Computed values

When InGa6N4As3 (R3m) (biaxial ε∥ = +1%, (0001) plane) is calculated with HSE06 hybrid DFT, the electronic DOS in a window of about ±0.4 eV centered on the Fermi energy is 0.069 states/eV per atom, the total energy per atom referenced to zero strain is 2.185 meV per atom and the half-trace of the in-plane stress tensor (compression negative) is 2.113 GPa.

When Mg8TiSi3S16 (Pm) is calculated with WC (remark: doubtful: it includes the strain energy of another functional's geometry), the E_form is -1.34 eV per atom.

We ran r²SCAN+D3(BJ) on Mo3VS2Se6 (Pm) (biaxial ε∥ = +2.4%, (001) plane) and found that its unit-cell parameter a is 5.806 Å, its b is 3.347 Å, its length of lattice vector c is 12.55 Å, its mass density is 5.970 g/cc, its average nearest-neighbor distance ⟨dNN⟩ is 2.483 Å and its shortest V–X distance (X in the first shell) is 2.478 Å.

We ran DFT (PBEsol) on AgZrPO5 (C2/c) (remark: doubtful) and found that its hole effective mass mh* harmonically averaged over directions is 3.572 m_0.

We ran MN12-SX on SeTe (C2/m) (biaxial ε∥ = -1%, (001) plane) and found that its electronic DOS in a window of about ±0.2 eV centered on the Fermi energy is 0.206 states/eV per atom and its Fermi-surface average of vF is 8.869 10⁵ m/s.

When Al5InSb2As4 (P3m1) is calculated with r2SCAN meta-GGA, the mass density is 4.236 g/cc, the average nearest-neighbor distance ⟨dNN⟩ is 2.502 Å, the unit-cell parameter a is 4.184 Å, the length of lattice vector c is 20.51 Å and the avg. NN distance at the Sb site (4 neighbors) is 2.643 Å.

We ran r2SCAN meta-GGA on La2TaNbO8 (C2) (biaxial ε∥ = +1.6%, (100) plane) and found that its me* is 2.51 m_0.

When CsCl-type CoAl is calculated with DFT (PBEsol), the electronic DOS in a window of about ±0.2 eV centered on the Fermi energy is 0.461 states/eV per atom, the Fermi-surface average of vF is 2.819 10⁵ m/s, the isotropic shear modulus μ (Hill approximation) is 118.9 GPa, the E_VRH is 296.4 GPa, the single-crystal elastic constant C11 is 303.4 GPa and the single-crystal elastic constant C12 is 139.7 GPa. As measured, it has a Young's modulus of 294 GPa (B2).

We ran HSE06 hybrid DFT on Rb2CuBrCl2I (Amm2) (remark: not the ground state; doubtful: two programs disagree under PBEsol) and found that its magnetic moment per atom is 0.14 μB/atom.

When CO2 (Pnma) (under 1 GPa pressure) is calculated with HSE06+D3, the maximum first-shell bond length around carbon is 1.162 Å and the volumetric change is -9.753 %.

When C26H10N4O4 (P-1) is calculated with r²SCAN+D3(BJ) (remark: doubtful), the me* is 1.12 m_0.

When LuNiSi (I41md) (in the CeNiSi lattice) is calculated with r2SCAN meta-GGA, the incompressibility is 83 GPa.

When Ga4Al4Te3SeS4 (P3m1) (-4.5% strain applied along the [11-20] axis) is calculated with HSE06+D3 (remark: doubtful), the hole effective mass mh* harmonically averaged over directions is 0.273 m_0.

When Hf2ZrO (Cc) (+1% (001) biaxial strain, out-of-plane dimension fixed) is calculated with HISS, the calculated band gap is 0.00 eV.

When V3Cr3Sb2 (R32) (on the lattice of V3Mo3Sb2) is calculated with r2SCAN meta-GGA (remark: doubtful), the magnetic moment per atom is 0.39 μB/atom.

We ran PET-MAD-S 1.6 (machine-learned potential) on SrCaPt6Al4 (P6/mmm) and found that its single-crystal elastic constant C44 is 73.42 GPa, its Poisson's ratio (Voigt–Reuss–Hill average) is 0.243, its vL (polycrystal) is 4.664 km/s, its transverse elastic wave velocity in the polycrystal is 2.717 km/s and its Debye temperature derived from elastic moduli is 342.4 K.

When GaAl4BAs6 (P3m1) is calculated with PET-MAD-S 1.6 (machine-learned potential), the mean atomic volume is 21.4 A^3/atom.

We ran DFT (PBEsol) on a sheet of TiCl3 (+1% uniaxial strain along the shortest lattice vector) (remark: doubtful) and found that its ionization energy is 5.11 eV.

We ran v2-sregTM on HfCuCd (P-62m) (in the HfCuZn lattice) and found that its electronic DOS in a window of about ±0.2 eV centered on the Fermi energy is 0.631 states/eV per atom.

We ran MACE-MPA-0 (machine-learned potential) on Zn8SeTe7 (Pmm2) and found that its mean atomic volume is 29.1 A^3/atom.

We ran DFT (PBEsol) on Ag2HfSeO6 (Fm-3m) (remark: doubtful: two programs disagree under PBEsol) and found that its hole effective mass mh* harmonically averaged over directions is 2.560 m_0.

We ran MACE-MPA-0 (machine-learned potential) on NbCr4Al3 (P4/mmm) and found that its mean atomic volume is 14.5 A^3/atom.

We ran HSE06 hybrid DFT on Ba2SnTiO6 (Fm-3m) (-4.5% strain applied along the [110] axis) and found that its calculated band gap is 4.63 eV.

When Yb2Co3NiSi4 (C222) is calculated with HSE06 hybrid DFT (remark: doubtful: it includes the strain energy of another functional's geometry), the E_form is -0.48 eV per atom.